Computed values

| formula | functional | remark | result | observed |
|---|---|---|---|---|
| rhombohedral BaSnF6(10-10) on top of rock-salt CdO(100) | r²SCAN+rVV10 with HSE06 band edges | - | VBO (BaSnF6 − CdO) -4.92 eV; CBO (BaSnF6 − CdO) 1.95 eV | - |
| rhombohedral InSe(0001) on top of orthorhombic SrCaSn(100) | r²SCAN+rVV10 with HSE06 band edges | - | VBO (InSe − SrCaSn) -1.40 eV; CBO (InSe − SrCaSn) -0.897 eV | - |
| cubic BaS(100) on top of orthorhombic Ba5Sb4(100), lattice match 2 | r²SCAN+rVV10 with HSE06 band edges | - | VBO (BaS − Ba5Sb4) -1.91 eV; CBO (BaS − Ba5Sb4) 0.438 eV | - |
| zircon-type ZrSiO4(100) on top of zinc-blende ZnTe(110) | r²SCAN+rVV10 with HSE06 band edges | - | VBO (ZrSiO4 − ZnTe) -3.84 eV; CBO (ZrSiO4 − ZnTe) 0.618 eV | - |
| trirutile ZnSb2O6(100) on top of cubic Ge(100) | r²SCAN+rVV10 with HSE06 band edges | - | VBO (ZnSb2O6 − Ge) -2.68 eV; CBO (ZnSb2O6 − Ge) -0.537 eV | - |
| orthorhombic MoO3(100) on top of tetragonal CdZnTe2(100) [zincblende (110)] | r²SCAN+rVV10 with HSE06 band edges | - | VBO (MoO3 − CdZnTe2) -3.13 eV; CBO (MoO3 − CdZnTe2) -1.46 eV | - |
| cubic AlAs(110) on top of orthorhombic InBr(110) | r²SCAN+rVV10 with HSE06 band edges | - | VBO (AlAs − InBr) 0.00202 eV; CBO (AlAs − InBr) 0.676 eV | - |
| cubic K2SiF6(111) on top of cubic BaF2(111) | r²SCAN+rVV10 with HSE06 band edges | - | VBO (K2SiF6 − BaF2) -1.16 eV; CBO (K2SiF6 − BaF2) 0.209 eV | - |
| orthorhombic Ca2Si(100) on top of zircon-type HfSiO4(110) | r²SCAN+rVV10 with HSE06 band edges | - | VBO (Ca2Si − HfSiO4) 5.90 eV; CBO (Ca2Si − HfSiO4) -0.715 eV | - |
| orthorhombic RuSb2(110) on top of cubic GaAs(110) | r²SCAN+rVV10 with HSE06 band edges | - | VBO (RuSb2 − GaAs) -0.202 eV; CBO (RuSb2 − GaAs) -0.986 eV | - |
| orthorhombic MgTi2O5(001) on top of trigonal MgI2(0001) | r²SCAN+rVV10 with HSE06 band edges | - | VBO (MgTi2O5 − MgI2) -0.994 eV; CBO (MgTi2O5 − MgI2) -0.682 eV | - |
| cubic K2PtCl6(110) on top of cubic Si(100), lattice match 4 | r²SCAN+rVV10 with HSE06 band edges | - | VBO (K2PtCl6 − Si) -2.09 eV; CBO (K2PtCl6 − Si) -0.277 eV | - |
| P4/mmm K2PdCl4(001) on Fm-3m KCl(100) | r²SCAN+rVV10 with HSE06 band edges | - | VBO (K2PdCl4 − KCl) 0.898 eV; CBO (K2PdCl4 − KCl) -2.65 eV | - |
| tetragonal CdZnTe2(100) [zincblende (110)] on top of cubic CdF2(110) | r²SCAN+rVV10 with HSE06 band edges | - | VBO (CdZnTe2 − CdF2) 4.74 eV; CBO (CdZnTe2 − CdF2) 1.04 eV | - |
| tetragonal TeO2(101) on top of cubic RuSi(100) | r²SCAN+rVV10 with HSE06 band edges | - | VBO (TeO2 − RuSi) -1.27 eV; CBO (TeO2 − RuSi) 2.16 eV | - |
| cubic BP(110) on top of tetragonal CuInSe2(110) | r²SCAN+rVV10 with HSE06 band edges | - | VBO (BP − CuInSe2) -0.483 eV; CBO (BP − CuInSe2) 0.725 eV | - |
| mullite-type Bi2Al4O9(100) on top of cubic Ge(110) | r²SCAN+rVV10 with HSE06 band edges | - | VBO (Bi2Al4O9 − Ge) -2.80 eV; CBO (Bi2Al4O9 − Ge) 0.388 eV | - |
| tetragonal K2MgH4(001) on top of cubic Si(110), lattice match 2 | r²SCAN+rVV10 with HSE06 band edges | - | VBO (K2MgH4 − Si) 0.168 eV; CBO (K2MgH4 − Si) 3.66 eV | - |
| rhombohedral Tl2O(0001) on top of rhombohedral RbHoS2(0001) | r²SCAN+rVV10 with HSE06 band edges | 4f levels left out | VBO (Tl2O − RbHoS2) -0.904 eV; CBO (Tl2O − RbHoS2) -3.10 eV | - |
| scheelite CaWO4(001) on top of cubic SrTe(100) | r²SCAN+rVV10 with HSE06 band edges | - | VBO (CaWO4 − SrTe) -4.20 eV; CBO (CaWO4 − SrTe) -0.814 eV | - |
| tetragonal AlInP2(112) [zincblende (110)] on top of tetragonal SnO2(100) | r²SCAN+rVV10 with HSE06 band edges | - | VBO (AlInP2 − SnO2) 2.88 eV; CBO (AlInP2 − SnO2) 2.21 eV | - |
| cubic CsBr(110) on top of half-Heusler TaRuSb(110), lattice match 2 | r²SCAN+rVV10 with HSE06 band edges | - | VBO (CsBr − TaRuSb) -3.61 eV; CBO (CsBr − TaRuSb) 0.707 eV | - |
| Pnma SrZnO2(100) on P63/mmc MoSe2(0001), fit 2 | r²SCAN+rVV10 with HSE06 band edges | - | VBO (SrZnO2 − MoSe2) 0.279 eV; CBO (SrZnO2 − MoSe2) 2.73 eV | - |
| R3m MoS2(0001) on P-6m2 GaSe(0001) | r²SCAN+rVV10 with HSE06 band edges | - | VBO (MoS2 − GaSe) -0.327 eV; CBO (MoS2 − GaSe) -0.697 eV | - |
| zircon-type HfSiO4(100) on top of tetragonal Bi2O2Se(101) | r²SCAN+rVV10 with HSE06 band edges | - | VBO (HfSiO4 − Bi2O2Se) -4.41 eV; CBO (HfSiO4 − Bi2O2Se) 1.94 eV | - |
| orthorhombic MoO3(100) on top of monoclinic Ta2O5(110) | r²SCAN+rVV10 with HSE06 band edges | - | VBO (MoO3 − Ta2O5) -2.15 eV; CBO (MoO3 − Ta2O5) -3.63 eV | - |
| rhombohedral Ga2O3(10-11) on top of rhombohedral Al2O3(01-12), lattice match 3 | r²SCAN+rVV10 with HSE06 band edges | - | VBO (Ga2O3 − Al2O3) -0.260 eV; CBO (Ga2O3 − Al2O3) -3.82 eV | the interface of Ga2O3 with Al2O3: valence band offset 0.7 eV (Ga2O3's edge is the higher, film, Al2O3 by plasma-enhanced ALD), conduction band offset 1.65 eV (Al2O3's edge is the higher, film on (-201) Ga2O3, XPS) |
| F-43m InAs(110) on R-3m CuGaO2(01-12) | r²SCAN+rVV10 with HSE06 band edges | - | VBO (InAs − CuGaO2) 0.692 eV; CBO (InAs − CuGaO2) -1.46 eV | - |
| X1-La2SiO5(10-1) on top of anti-Ruddlesden-Popper Ca4P2O(110) | r²SCAN+rVV10 with HSE06 band edges | - | VBO (La2SiO5 − Ca4P2O) -3.66 eV; CBO (La2SiO5 − Ca4P2O) 0.545 eV | - |
| tetragonal Pb2ZrTiO6(100) [perovskite (110)] on top of tetragonal Si3Ge(110) [diamond structure (100)], lattice match 2 | r²SCAN+rVV10 with HSE06 band edges | - | VBO (Pb2ZrTiO6 − Si3Ge) -2.45 eV | - |
| Pnma Sr3SiO(010) on Fm-3m BaS(100) | r²SCAN+rVV10 with HSE06 band edges | - | VBO (Sr3SiO − BaS) 3.01 eV; CBO (Sr3SiO − BaS) 0.628 eV | - |
| cubic Si(111) on top of cubic BP(111)B, lattice match 2 | r²SCAN+rVV10 with HSE06 band edges | - | VBO (Si − BP) 0.535 eV; CBO (Si − BP) -0.300 eV | - |